First-principles data

## TaTi2ScC4 (space group I4/mmm, #139)
r2SCAN results
average Bader charge of Sc: 1.69 e
average Bader charge of Ti: 1.80 e
average Bader charge of Ta: 2.10 e
average Bader charge of C: -1.85 e

## LiNO3 (space group R-3c, #167)
r2SCAN results
average Bader charge of Li: 0.92 e
average Bader charge of N: 0.92 e
average Bader charge of O: -0.61 e

## MoW2Te4Se2 (space group P3m1, #156)
r2SCAN+rVV10 results
average Bader charge of W: 0.70 e
average Bader charge of Mo: 1.11 e
average Bader charge of Te: -0.35 e
average Bader charge of Se: -0.57 e

## SnZn3Y2 (space group Pmm2, #25)
r2SCAN results
average Bader charge of Y: 1.60 e
average Bader charge of Zn: -0.70 e
average Bader charge of Sn: -1.09 e

## Mo13W3 (space group Amm2, #38)
r2SCAN results
average Bader charge of W: -0.14 e
average Bader charge of Mo: 0.03 e

## C24H31BN9Tl (space group R3m, #160)
r2SCAN+rVV10 results
average Bader charge of Tl: 0.77 e
average Bader charge of B: 2.20 e
average Bader charge of C: 0.26 e
average Bader charge of N: -1.05 e
average Bader charge of H: 0.01 e

## SrMg2Ga2N4 (space group Cm)
r2SCAN results
average Bader charge of Sr: 1.50 e
average Bader charge of Mg: 1.68 e
average Bader charge of Ga: 1.54 e
average Bader charge of N: -1.98 e

## InGa2CrSe6 (space group C2/c)
r2SCAN results
average Bader charge of In: 1.27 e
average Bader charge of Ga: 1.11 e
average Bader charge of Cr: 1.29 e
average Bader charge of Se: -0.80 e

## C10H8Br2CuI2N2 (space group C2/c, #15)
r2SCAN+rVV10 results
average Bader charge of N: -1.32 e
average Bader charge of H: 0.10 e
average Bader charge of Cu: 0.92 e
average Bader charge of C: 0.17 e
average Bader charge of I: 0.18 e
average Bader charge of Br: -0.56 e

## USb (space group R-3m, #166)
r2SCAN+rVV10 results
average Bader charge of U: 1.49 e
average Bader charge of Sb: -1.49 e

## GaScMgS4 (space group Imma, #74)
r2SCAN results
average Bader charge of Mg: 1.70 e
average Bader charge of Sc: 1.89 e
average Bader charge of Ga: 1.38 e
average Bader charge of S: -1.24 e

## Sn2CdMgK4 (space group P-6m2, #187)
r2SCAN results
average Bader charge of K: 0.71 e
average Bader charge of Mg: 1.15 e
average Bader charge of Cd: -0.28 e
average Bader charge of Sn: -1.85 e

## K5OBrCl2 (space group Immm, #71)
r2SCAN+rVV10 results
average Bader charge of K: 0.82 e
average Bader charge of O: -1.51 e
average Bader charge of Br: -0.86 e
average Bader charge of Cl: -0.86 e

## AlAg2Te3 (space group Cc, #9)
r2SCAN+rVV10 results
average Bader charge of Ag: 0.14 e
average Bader charge of Al: 1.97 e
average Bader charge of Te: -0.75 e

## AuPd2Ni (space group R-3m, #166)
r2SCAN results
average Bader charge of Ni: 0.37 e
average Bader charge of Pd: -0.14 e
average Bader charge of Au: -0.08 e

## Cu2CsBr3 (space group Cmcm, #63)
r2SCAN+rVV10 results
average Bader charge of Cs: 0.85 e
average Bader charge of Cu: 0.49 e
average Bader charge of Br: -0.61 e

## Hf3CoPd2Zn3 (space group P-62m)
r2SCAN results
average Bader charge of Hf: 1.46 e
average Bader charge of Co: -1.74 e
average Bader charge of Pd: -0.98 e
average Bader charge of Zn: -0.23 e

## In3IrSr (space group Imma, #74)
r2SCAN results
average Bader charge of Sr: 1.35 e
average Bader charge of Ir: -1.42 e
average Bader charge of In: 0.02 e

## Fe3Cs6Br14 (space group P1, #1)
r2SCAN+U+rVV10 results
average Bader charge of Cs: 0.85 e
average Bader charge of Fe: 1.37 e
average Bader charge of Br: -0.66 e

## Ti2Se (space group Pnma, #62)
r2SCAN results
average Bader charge of Ti: 0.81 e
average Bader charge of Se: -1.62 e

## InAgCa2 (space group Pmma, #51)
r2SCAN results
average Bader charge of Ca: 1.32 e
average Bader charge of Ag: -1.35 e
average Bader charge of In: -1.29 e

## K2InCl4F (space group P4/mmm)
r2SCAN+rVV10 results
average Bader charge of K: 0.88 e
average Bader charge of In: 1.88 e
average Bader charge of Cl: -0.71 e
average Bader charge of F: -0.80 e

## Mg2GeI6 (space group P-31m, #162)
r2SCAN+rVV10 results
average Bader charge of Mg: 1.68 e
average Bader charge of Ge: 0.76 e
average Bader charge of I: -0.68 e

## Sr2LaTaO6 (space group P21/c)
r2SCAN results
average Bader charge of Sr: 1.62 e
average Bader charge of La: 2.11 e
average Bader charge of Ta: 3.01 e
average Bader charge of O: -1.39 e